DFT-r2SCAN run on Ga5Hf3 (Cmcm, #63) finished: reflectance (λ = 450 nm) = 52 %, reflectance (λ = 550 nm) = 50 %, reflectance (λ = 633 nm) = 51 %, reflectance (λ = 650 nm) = 52 %
DFT-r2SCAN run on GeHfTa (Pnma, #62) finished: interband part of Im ε(ω) at a photon energy of 3 eV = 14, interband part of Im ε(ω) at a photon energy of 5 eV = 12